Computed values

We ran PBEsol+D3 on Al2InB3P3Sb3 (P31m) and found that its energy of mixing from InBPSb and AlBPSb in the P3m1 structure is -5.980 meV/atom.